Computed values

r2SCAN+rVV10 predicts that initially bare monoclinic WO3(001), after replacing 3.7 O per nm² by 2 Cl each (1.08 nm² cell) (remark: from a provisional projection) has a mean Cl-W ICOHP for added chlorine bonded to 1 W of -5.11 eV and a ⟨ICOBI⟩(Cl–W), added Cl, CN_W = 1 of 0.87.